First-principles data

* Au6Pt11Sr2 (R-3m): r2SCAN total magnetic moment per atom 0.00 μ_B/atom
* CoMn2F6 (C2/m): r²SCAN+U total magnetic moment per atom 0.00 μ_B/atom
* Y2MgH3 (P4/nmm): r2SCAN total magnetic moment per atom 0.00 μ_B/atom
* CNb2Te2Tl (P-3m1): PBEsol total magnetic moment per atom 0.00 μ_B/atom
* ThOs3Si2 (P6/mmm): r2SCAN total magnetic moment per atom 0.00 μ_B/atom
* Ca2Fe2VO8 (P1): r2SCAN total magnetic moment per atom 0.00 μ_B/atom
* BaFeO4Sr (Aea2): r²SCAN+U total magnetic moment per atom 0.57 μ_B/atom
* 2H-CuAlO2 (P63/mmc): PBE total magnetic moment per atom 0.00 μ_B/atom
* Cs2CuNbSe4 (Fddd): r²SCAN+rVV10 total magnetic moment per atom 0.00 μ_B/atom
* Cl2Fe2O (Fddd): PBE+U total magnetic moment per atom 0.00 μ_B/atom
* Mn2O3(OH) (Ima2): r²SCAN+U total magnetic moment per atom 0.00 μ_B/atom
* Co2Mg2NiO5 (I4/mmm): r²SCAN+U total magnetic moment per atom 0.00 μ_B/atom